DFT results

HSE06+D3(BJ) predicts that trigonal Zr3S2Se2Te2 (P3m1, trigonal) has an electronic density of states near the Fermi level (within about 0.2 eV) of 0.142 states/eV per atom.
MACE-MPA-0 (machine-learned potential) predicts that tetragonal AgReO4 (I-4, tetragonal) has a shear modulus (VRH average) of 4.49 GPa, an E_Hill of 11.93 GPa, an elastic modulus C11 of 19.52 GPa, an elastic modulus C12 of 5.59 GPa, an elastic modulus C13 of 9.98 GPa and an elastic modulus C33 of 15.01 GPa.
DFT (PBEsol) predicts that HfTa2NbC4 (Pmmm) has an incompressibility of 314 GPa.
DFT (PBEsol) predicts that Au2CdSiTe4 (I-42m) has a V/N of 30.2 A^3/atom.
PET-OMat-S (machine-learned potential) gives trigonal CdHgBe4S6 (P3m1, trigonal) an incompressibility of 70 GPa.
r2SCAN meta-GGA gives rhombohedral Si4GeSn3 (R3m, rhombohedral) ((0001) biaxial strain, ε = -2%) an ε⊥ (normal to the (0001) plane) of 1.019 %.
TM gives tetragonal Nb3MoRu2 (P4/mmm, tetragonal) a ΔEf of -0.23 eV atom⁻¹.
DFT (PBEsol) gives rhombohedral In2Ga2AlAs5 (R3m, rhombohedral) a V/N of 24.9 A^3/atom.
r2SCAN meta-GGA gives orthorhombic Nb (Fddd, orthorhombic) an electronic density of states near the Fermi level (within about 0.2 eV) of 1.073 states/eV per atom and a mean Fermi speed of 5.731 10⁵ m/s.
rev-vdW-DF2 gives 1T-HfS2 (P-3m1, trigonal) (uniaxial strain ε = +1.5% along [11-20]) a calculated band-gap energy of 0.99 eV. In the lab, HfS2 (P-3m1) shows a band gap of 1.96 eV (n-type).
PBEsol+DMFT predicts that tetragonal TaCo3 (I4/mmm, tetragonal) has a largest long-lived d-shell local moment in the paramagnetic state of 0.441 μ_B, an instantaneous d-shell moment (maximum over sites) of 1.490 μ_B and a m*/m_band of 1.689.
MACE-MPA-0+D3(BJ) (machine-learned potential) predicts that monoclinic Bi2Se2IBr (Pm, monoclinic) (uniaxial strain ε = +0.8% along [001]) has a V/N of 33.1 A^3/atom.
GW (G₀W₀@HSE06) gives KB3S5 (P1) (+2.4% uniaxial strain along [010], other dimensions held) a calculated min. direct gap of 4.774 eV.
rVV10 gives rhombohedral HfSeH2 (R-3m, rhombohedral) ((0001) biaxial strain, ε = -1%) (remark: without LO-TO splitting) a highest optical phonon frequency at Γ of 1343 cm-1.
r2SCAN meta-GGA predicts that monoclinic Ba2Ca2AgAu3Bi4 (Cm, monoclinic) (remark: doubtful: it includes the strain energy of another functional's geometry) has a ΔEf of -0.80 eV atom⁻¹.
PET-OMat-S (machine-learned potential) predicts that monoclinic Pd2Te2SeS (Pm, monoclinic) has a ΔEf of -0.29 eV atom⁻¹.